1. titanium aluminide (P-6m2): r2SCAN lattice constant a 2.870 Å, lattice constant c 4.627 Å
2. Al3CoNi2 (P-3m1): PBEsol lattice constant a 4.032 Å, lattice constant c 4.940 Å, density 6.143 g/cm^3, average nearest-neighbour interatomic distance 2.451 Å, shortest interatomic distance 2.443 Å
3. HfSSe, isolated sheet: PBE lattice constant a 3.708 Å, vertical height h between the lowest and highest atoms 3.024 Å
4. BrInPSn (R3m): PBEsol lattice constant a 3.960 Å, lattice constant c 22.68 Å